First-principles data

We ran a learned potential on Si0.59Y0.41O1.113N0.455 glass and found that its specific mass is 3.837 g/cm^3, its number density of atoms is 76.861 atoms/nm³ and its average cation coordination is 5.075. We ran r²SCAN+rVV10 on Si38C62 glass (2.324 g/cm3) (remark: a learned potential made the glass) and found that its amorphous limit of thermal conductivity (Cahill–Pohl) at room temperature is 1.5 W m⁻¹ K⁻¹, its high-temperature k_min from the Cahill model is 2.1 W m⁻¹ K⁻¹, its longitudinal speed of sound is 9.52 km/s and its transverse sound speed c_T is 5.78 km/s. When amorphous Si79Ba21 oxynitride with 61% N is calculated with r²SCAN+rVV10 (remark: a learned potential made the glass), the gravimetric density is 3.554 g/cm^3, the Young's modulus of elasticity is 113.618 GPa, the average cation CN is 4.671, the mean bond distance is 2.090 angstrom and the formation energy E_f is -1.854 eV atom⁻¹. We ran r²SCAN+rVV10 on amorphous B45Si39H16 at 1.946 g/cm³ (remark: a learned potential made the glass) and found that its isochoric specific heat capacity from harmonic phonons at 500 K is 1.20 J/g·K and its isochoric specific heat capacity from harmonic phonons at 600 K is 1.28 J/g·K. When a Se-on-In substitution in melt-quenched amorphous InGaZnO₄ is calculated with HSE06 (remark: this method missed its lab check; a learned potential made the glass), the standard deviation of the vertical +2 → +1 trap level above the valence band edge, taken over sites is 0.27 eV and the standard deviation of the vertical 0 → +1 trap level above the valence band edge, taken over sites is 0.33 eV. We ran r²SCAN on amorphous Zr58N34Pd8 (remark: a learned potential made the glass; some cells are partly ordered; this method failed its lab check) and found that its combined electronic and vibrational thermal conductivity at 100 K is 1.29 W m⁻¹ K⁻¹, its combined electronic and vibrational thermal conductivity at 150 K is 1.82 W m⁻¹ K⁻¹, its combined electronic and vibrational thermal conductivity at 200 K is 2.32 W m⁻¹ K⁻¹, its combined electronic and vibrational thermal conductivity at 250 K is 2.82 W m⁻¹ K⁻¹, its combined electronic and vibrational thermal conductivity at 400 K is 4.30 W m⁻¹ K⁻¹ and its combined electronic and vibrational thermal conductivity at 500 K is 5.30 W m⁻¹ K⁻¹. We ran r²SCAN+rVV10 on 54.2ZnO·20.5In2O3·25.3SnO2 glass (remark: a learned potential made the glass; this method failed its lab check; its conductivities tend to be low) and found that its Allen–Feldman κ at 100 K is 0.459 W m⁻¹ K⁻¹, its Allen–Feldman κ at 150 K is 0.599 W m⁻¹ K⁻¹, its Allen–Feldman κ at 200 K is 0.695 W m⁻¹ K⁻¹, its Allen–Feldman κ at 250 K is 0.760 W m⁻¹ K⁻¹, its Allen–Feldman κ at 400 K is 0.858 W m⁻¹ K⁻¹ and its Allen–Feldman κ at 500 K is 0.887 W m⁻¹ K⁻¹. When Ge22As44Se34 glass is calculated with r²SCAN with HSE06's shift (remark: a learned potential made the glass; this method failed a lab check: Tauc gap, between like materials), the computed Tauc gap energy E_T is 1.081 eV. We ran r²SCAN on glassy Zr73Al27 (remark: a learned potential made the glass) and found that its gravimetric density is 5.734 g/cm^3, its mean number of nearest neighbours is 12.137, its mean bond distance is 3.117 angstrom and its formation energy E_f is -0.164 eV atom⁻¹. We ran r²SCAN on glassy Ni56Ta28P16 (remark: a learned potential made the glass) and found that its isochoric specific heat capacity from harmonic phonons at 500 K is 0.273 J/g·K and its isochoric specific heat capacity from harmonic phonons at 600 K is 0.276 J/g·K. When 74.2SiO2·20.8Al2O3·5Li2O glass is calculated with r²SCAN+rVV10 (remark: a learned potential made the glass; the cells have voids; this method failed its lab check; its conductivities tend to be low), the Allen–Feldman κ at 600 K is 1.23 W m⁻¹ K⁻¹. We ran r²SCAN+rVV10 on amorphous Al60Si40 oxynitride with 8% N (remark: a learned potential made the glass; this method failed its lab check; its conductivities tend to be low) and found that its Allen–Feldman κ at 100 K is 0.495 W m⁻¹ K⁻¹, its Allen–Feldman κ at 150 K is 0.753 W m⁻¹ K⁻¹, its Allen–Feldman κ at 200 K is 0.944 W m⁻¹ K⁻¹, its Allen–Feldman κ at 250 K is 1.08 W m⁻¹ K⁻¹, its Allen–Feldman κ at 400 K is 1.33 W m⁻¹ K⁻¹ and its Allen–Feldman κ at 500 K is 1.41 W m⁻¹ K⁻¹. We ran r²SCAN+rVV10 on 78.8SiO2·15.8B2O3·5.5Al2O3 glass (remark: a learned potential made the glass) and found that its isochoric specific heat capacity from harmonic phonons at 100 K is 0.279 J/g·K, its isochoric specific heat capacity from harmonic phonons at 150 K is 0.431 J/g·K, its isochoric specific heat capacity from harmonic phonons at 200 K is 0.562 J/g·K, its isochoric specific heat capacity from harmonic phonons at 250 K is 0.673 J/g·K, its isochoric specific heat capacity from harmonic phonons at room temperature is 0.769 J/g·K and its isochoric specific heat capacity from harmonic phonons at 400 K is 0.918 J/g·K. We ran r²SCAN+rVV10 on amorphous Si93Zr7 oxynitride with 76% N (remark: a learned potential made the glass) and found that its average Z*(N) is -2.42 e, its average Z*(O) is -2.03 e, its average Z*(Si) is 3.30 e and its average Z*(Zr) is 4.49 e. We ran r²SCAN with HSE06's shift on Ga16Ge45Se39 glass (remark: a learned potential made the glass) and found that its n (λ = 1550 nm) is 3.952. When amorphous Ge35As15Sn15Te35 is calculated with r²SCAN+rVV10 (remark: a learned potential made the glass), the isochoric specific heat capacity from harmonic phonons at 500 K is 0.248 J/g·K and the isochoric specific heat capacity from harmonic phonons at 600 K is 0.249 J/g·K.